Simulation summary

HSE06 run on spinel cadmium aluminate (space group Fd-3m, No. 227) finished: computed energy band gap = 4.48 eV
r²SCAN+rVV10 run on cupric fluoride (CuF2) (space group Pnnm, No. 58), (110) surface plane finished: semi-local DFT ionization potential (IP) = 7.12 eV, electron affinity χ from a semilocal functional = 6.35 eV
r2SCAN run on (001) scheelite-type hafnium germanate surface, on: cation finished: E_ads(H2O) on a metal or metalloid ion = -1.02 eV, E_ads(NH3) on a metal or metalloid ion = -1.08 eV, ΔΔE_ads(H2O − NH3) at a metal/metalloid ion site = 0.06 eV
r²SCAN+rVV10 run on RaSr2Ge2Si2Se (space group I4cm, No. 108) finished: rigidity modulus = 25 GPa, Young's modulus E = 63 GPa
PBEsol run on (31-42) Hf12N13 surface (space group R-3, No. 148) finished: E_surf = 1.68 J/m²
RPBE run on (111) half-Heusler NiZnSb surface finished: E_ad of H using RPBE = -0.17 eV
r2SCAN run on Be12CON6 (space group R-3, No. 148) finished: net magnetic moment μ = 0.00 μB per atom
r²SCAN+rVV10 run on (001) CsPa3O2N4 surface (space group P2_1/c, No. 14) finished: E_surf = 0.54 J/m²
r²SCAN+rVV10 run on (100) CsSc2NbS4 surface (space group P2/c, No. 13) finished: E_surf = 0.39 J/m²
r²SCAN+rVV10 run on Zn2AsBr (space group Pna2_1, No. 33) finished: enthalpy of formation = -0.48 eV/atom
r2SCAN run on (11-20) VFe4Co3 surface (space group R-3m, No. 166) finished: E_surf = 2.55 J/m²
r²SCAN+rVV10 run on Cs3C14 (space group P-1) finished: mass density = 4.27 g/cm3, decomposition energy ΔE_d (compound minus competing phases) = 39 meV atom⁻¹, crystal binding energy relative to isolated atoms = 6.53 eV/atom, density of states at the Fermi level = 0.29 per eV per atom